Calculated properties

r2SCAN predicts that Sc6BS5 [C2/m] has an interband ε2 (0.5 eV) of 13, an interband ε2 (0.75 eV) of 9.3, an interband ε2 (1 eV) of 5.6, an interband ε2 (1.25 eV) of 3.2, an interband ε2 (1.5 eV) of 2.6 and an interband ε2 (2 eV) of 7.2. r²SCAN+rVV10 predicts that ScSe3 [#63] has an interband ε2 (3 eV) of 7.2 and an interband ε2 (5 eV) of 7.8. r2SCAN predicts that BaIn5 [#65] has an interband ε2 (0.5 eV) of 107, an interband ε2 (0.75 eV) of 71, an interband ε2 (1 eV) of 60, an interband ε2 (1.25 eV) of 47, an interband ε2 (1.5 eV) of 48 and an interband ε2 (2 eV) of 20. r2SCAN gives CLaPRu2 [#63] an interband ε2 (3 eV) of 15 and an interband ε2 (5 eV) of 8.1. r2SCAN gives AuFeZr2 [#123] an interband ε2 (3 eV) of 12 and an interband ε2 (5 eV) of 9.2. r2SCAN gives Co2FeGa2Ir2Ti [#115] an interband ε2 (3 eV) of 26 and an interband ε2 (5 eV) of 10. r2SCAN predicts that AuMoTi3 [#63] has an interband ε2 (3 eV) of 19 and an interband ε2 (5 eV) of 7.5. r2SCAN predicts that MgAg2Ga [Fm-3m] has an interband ε2 (3 eV) of 18 and an interband ε2 (5 eV) of 2.3. r2SCAN predicts that La3Pt2Ga4 [C2/m] has an interband ε2 (3 eV) of 10 and an interband ε2 (5 eV) of 7.8. r2SCAN predicts that MgCo2Ge2 [I4/mmm] has an interband ε2 (3 eV) of 16 and an interband ε2 (5 eV) of 7.8. r2SCAN predicts that Ag6AuGe [#38] has an interband ε2 (3 eV) of 5.2 and an interband ε2 (5 eV) of 4.7. r2SCAN predicts that Mg4Au5Bi [P4/mmm] has an interband ε2 (3 eV) of 6.4 and an interband ε2 (5 eV) of 3.9. r2SCAN gives C2CoFeLa [#119] an interband ε2 (3 eV) of 12 and an interband ε2 (5 eV) of 10. r2SCAN predicts that CuZn3 [#63] has an interband ε2 (0.5 eV) of 26, an interband ε2 (0.75 eV) of 19, an interband ε2 (1 eV) of 5.7, an interband ε2 (1.25 eV) of 4.8, an interband ε2 (1.5 eV) of 5.9 and an interband ε2 (2 eV) of 17. r2SCAN gives GeHfS [#129] an interband ε2 (0.5 eV) of 14, an interband ε2 (0.75 eV) of 4.3, an interband ε2 (1 eV) of 6.5, an interband ε2 (1.25 eV) of 8.3, an interband ε2 (1.5 eV) of 12 and an interband ε2 (2 eV) of 13. r2SCAN gives IrSnYb [#189] an interband ε2 (3 eV) of 14 and an interband ε2 (5 eV) of 8.9.